DFT results

- HfSiC2 [P63mc]: PBEsol softest optical mode frequency at q = 0 (negative if unstable) 45.57 1/cm
- In₂AuCl₃ [P3̄m1]: PBEsol softest optical mode frequency at q = 0 (negative if unstable) -54.52 1/cm
- ordered Ge₀.₂₅Si₀.₇₅ [Pmc2₁], [001]–[100] shear strain: +2.25%: PET-MAD-S 1.6 (machine-learned potential) softest optical mode frequency at q = 0 (negative if unstable) 82.47 1/cm
- ScTiN2 [P4/mmm], at 15 GPa: PBEsol softest optical mode frequency at q = 0 (negative if unstable) 299.8 1/cm
- ZnGeN2 [R3m], at 7.5 GPa: PET-OMat-S (machine-learned potential) softest optical mode frequency at q = 0 (negative if unstable) 118.8 1/cm
- AlBN₂ [R3m], under 2.5 GPa pressure: PBEsol softest optical mode frequency at q = 0 (negative if unstable) 300.3 1/cm, mean high-frequency relative permittivity 4.869, directionally averaged long-wavelength refractive index 2.207, signed birefringence (n_ε − n_ω) -0.011
- Rb2Sn2O5 [P4/mmm]: PBE softest optical mode frequency at q = 0 (negative if unstable) 68.40 1/cm
- cooperite (platinum monosulfide), ε_biax = +3% in the (100) plane, all other strains zero: GFN1-xTB (tight binding) softest optical mode frequency at q = 0 (negative if unstable) 73.19 1/cm
- sinoite (disilicon dinitride oxide), uniaxial [001] strain of +1%: PBEsol softest optical mode frequency at q = 0 (negative if unstable) 168.5 1/cm, mean high-frequency relative permittivity 3.389, directionally averaged long-wavelength refractive index 1.841 [observed: unstrained Si2N2O (sinoite, Cmc21): refractive index = 1.85 (at 589 nm, greatest principal value)]
- ordered InAs₀.₅Sb₀.₅ [P4̄m2]: PBE softest optical mode frequency at q = 0 (negative if unstable) 44.19 1/cm
- LiInO₂ (lithium indium oxide) [I4₁/amd], +1.2% biaxial strain parallel to (001): PBE softest optical mode frequency at q = 0 (negative if unstable) 119.2 1/cm, mean high-frequency relative permittivity 4.486, directionally averaged long-wavelength refractive index 2.118, signed birefringence (n_ε − n_ω) -0.016
- SnP₃ (tin triphosphide) [R3̄m], uniaxial [0001] strain of +1.5%: PET-OMat-S (machine-learned potential) softest optical mode frequency at q = 0 (negative if unstable) 72.70 1/cm